{"formula": "the reaction MoCp(CO)2(NO)(g) + 4 O2(g) → Mo(s) + 4 CO2(g) + 3 CO(g) + 5/2 H2(g) + 1/2 N2(g)", "xc": "rev-vdW-DF2", "remark": "this method missed its lab check, putting depositions too far uphill", "ΔE_elec of reaction [eV]": -14.15, "Δ_rG at 200 °C, p_i = 1 bar for every gas [eV]": -17.78, "Δ_rG at 300 °C, p_i = 1 bar for every gas [eV]": -18.42, "Δ_rG at 400 °C, p_i = 1 bar for every gas [eV]": -19.08}
{"formula": "reaction 9/2 [Cu(iPr-amd)]2(g) + 9 [Al(CH3)2Cl]2(g) → Cu9Al4(s) + 9 Al(iPr-amd)Cl2(g) + 5 Al(CH3)3(g) + 21 CH3(g)", "case": "iPr-amd: N,N'-diisopropylacetamidinate", "xc": "RPBE//rev-vdW-DF2", "remark": "this method missed its lab check, putting depositions too far uphill", "ΔE_elec of reaction [eV]": 24.24, "Δ_rG at 200 °C, p_i = 1 bar for every gas [eV]": 6.09, "Δ_rG at 300 °C, p_i = 1 bar for every gas [eV]": 2.78, "Δ_rG at 400 °C, p_i = 1 bar for every gas [eV]": -0.48}
{"formula": "reaction 2 Cu(hfac)(vtms)(g) → Cu(s) + Cu(hfac)2(g) + 2 vtms(g)", "case": "hfac: hexafluoroacetylacetonate, vtms: vinyltrimethylsilane, SiC5H12", "xc": "optB88-vdW//rev-vdW-DF2", "remark": "this method missed its lab check, putting depositions too far uphill", "ΔE_elec of reaction [eV]": 1.00, "Δ_rG at 200 °C, p_i = 1 bar for every gas [eV]": 0.11, "Δ_rG at 300 °C, p_i = 1 bar for every gas [eV]": -0.07, "Δ_rG at 400 °C, p_i = 1 bar for every gas [eV]": -0.23}
{"formula": "reaction W((CH3)3CN)2(N(CH3)2)2(g) + 2 AlH3(N(CH3)3)(g) → W(s) + 2 AlH3(g) + 6 CH3NCH2(g) + 3 C2H6(g)", "xc": "optB88-vdW//rev-vdW-DF2", "remark": "this method missed its lab check, putting depositions too far uphill", "ΔE_elec of reaction [eV]": 8.39, "Δ_rG at 200 °C, p_i = 1 bar for every gas [eV]": 1.43, "Δ_rG at 300 °C, p_i = 1 bar for every gas [eV]": 0.15, "Δ_rG at 400 °C, p_i = 1 bar for every gas [eV]": -1.12}
{"formula": "reaction 67/5 CuAl(s) + Cu(P(CH3)3)Cp(g) → 8/5 Cu9Al4(s) + 3/2 Al4C3(s) + AlP(s) + 7/2 CH4(g)", "xc": "optB88-vdW//rev-vdW-DF2", "remark": "this method missed its lab check, putting depositions too far uphill", "ΔE_elec of reaction [eV]": -5.94, "Δ_rG at 200 °C, p_i = 1 bar for every gas [eV]": -7.33, "Δ_rG at 300 °C, p_i = 1 bar for every gas [eV]": -7.56, "Δ_rG at 400 °C, p_i = 1 bar for every gas [eV]": -7.79}
{"formula": "the reaction Ir(hfac)(CO)2(g) + 3 CH3OH(g) → Ir(s) + 3/2 C2H2(g) + 7 CO(g) + 2 H2(g) + 6 HF(g)", "case": "hfac: hexafluoroacetylacetonate", "xc": "rev-vdW-DF2", "remark": "this method missed its lab check, putting depositions too far uphill", "ΔE_elec of reaction [eV]": 8.33, "Δ_rG at 200 °C, p_i = 1 bar for every gas [eV]": -1.73, "Δ_rG at 300 °C, p_i = 1 bar for every gas [eV]": -3.56, "Δ_rG at 400 °C, p_i = 1 bar for every gas [eV]": -5.39}
{"formula": "the reaction Ru(tmm)(CO)3(g) + HCHO(g) → Ru(s) + CH3CCH(g) + 1/2 C2H2(g) + 4 CO(g) + 3/2 H2(g)", "case": "tmm: trimethylenemethane", "xc": "optB88-vdW//rev-vdW-DF2", "remark": "this method missed its lab check, putting depositions too far uphill", "ΔE_elec of reaction [eV]": 5.31, "Δ_rG at 200 °C, p_i = 1 bar for every gas [eV]": 1.26, "Δ_rG at 300 °C, p_i = 1 bar for every gas [eV]": 0.52, "Δ_rG at 400 °C, p_i = 1 bar for every gas [eV]": -0.21}
{"formula": "reaction Ru(dmbd)(CO)3(g) + Al(C2H5)3(g) → RuAl(s) + dmbd(g) + 3 C2H4(g) + 3 CO(g) + 3/2 H2(g)", "case": "dmbd: 2,3-dimethylbutadiene", "xc": "optB88-vdW//rev-vdW-DF2", "remark": "this method missed its lab check, putting depositions too far uphill", "ΔE_elec of reaction [eV]": 4.22, "Δ_rG at 200 °C, p_i = 1 bar for every gas [eV]": -0.61, "Δ_rG at 300 °C, p_i = 1 bar for every gas [eV]": -1.49, "Δ_rG at 400 °C, p_i = 1 bar for every gas [eV]": -2.36}
{"formula": "reaction 2 Co(s) + B2H6(g) → 2 CoB(s) + 3 H2(g)", "xc": "optB88-vdW//rev-vdW-DF2", "remark": "not checked against measurements", "ΔE_elec of reaction [eV]": -1.36, "Δ_rG at 200 °C, p_i = 1 bar for every gas [eV]": -2.67, "Δ_rG at 300 °C, p_i = 1 bar for every gas [eV]": -2.87, "Δ_rG at 400 °C, p_i = 1 bar for every gas [eV]": -3.08}
{"formula": "reaction Ni(Me-amd)2(g) + 7/2 CH3OH(g) → Ni(s) + 7/2 CO(g) + 2 N2(g) + 8 CH4(g)", "case": "Me-amd: N,N'-dimethylacetamidinate", "xc": "rev-vdW-DF2", "remark": "this method missed its lab check, putting depositions too far uphill", "ΔE_elec of reaction [eV]": -1.54, "Δ_rG at 200 °C, p_i = 1 bar for every gas [eV]": -8.23, "Δ_rG at 300 °C, p_i = 1 bar for every gas [eV]": -9.44, "Δ_rG at 400 °C, p_i = 1 bar for every gas [eV]": -10.63}
{"formula": "reaction Ni(iPr-amd)2(g) + 2 SiH2I2(g) → NiSi2(s) + 2 CH3CH(CH3)NCHCH3(g) + 2 CH3CN(g) + C2H2(g) + 2 H2(g) + 4 HI(g)", "case": "iPr-amd: N,N'-diisopropylacetamidinate", "xc": "RPBE//rev-vdW-DF2", "remark": "this method missed its lab check, putting depositions too far uphill", "ΔE_elec of reaction [eV]": 4.94, "Δ_rG at 200 °C, p_i = 1 bar for every gas [eV]": -1.76, "Δ_rG at 300 °C, p_i = 1 bar for every gas [eV]": -2.94, "Δ_rG at 400 °C, p_i = 1 bar for every gas [eV]": -4.13}
{"formula": "the reaction 5 MoOCl4(g) + 8 SiH3N(CH3)2(g) → Mo5Si3(s) + 5 SiCl4(g) + 3 CH3NCH2(g) + 5 HCN(g) + 5 CO(g) + 26 H2(g)", "xc": "optB88-vdW//rev-vdW-DF2", "remark": "this method missed its lab check, putting depositions too far uphill", "ΔE_elec of reaction [eV]": 11.66, "Δ_rG at 200 °C, p_i = 1 bar for every gas [eV]": -10.86, "Δ_rG at 300 °C, p_i = 1 bar for every gas [eV]": -14.68, "Δ_rG at 400 °C, p_i = 1 bar for every gas [eV]": -18.54}